DFT (PBEsol) predicts that a neutral O vacancy in Sc3GaO (Pm-3m) (40-atom cell) has a density of states N(E) averaged over approximately E_F ± 0.4 eV of 0.678 states/eV per atom. r²SCAN+rVV10 gives TaNbCo5Ni (P4/mmm) a density of states N(E) averaged over approximately E_F ± 0.4 eV of 0.776 states/eV per atom. SCAN+rVV10 gives Al_Ag^{0} (site 1 of 2) in AgAl (P21/m) (32-atom cell) a density of states N(E) averaged over approximately E_F ± 0.4 eV of 0.238 states/eV per atom. rev-vdW-DF2 predicts that MnNi2Al3 (P4/mmm) has a density of states N(E) averaged over approximately E_F ± 0.4 eV of 0.471 states/eV per atom, a spin polarization near the Fermi level of -9.22 % and a maximum local spin moment of 2.275 Bohr magnetons.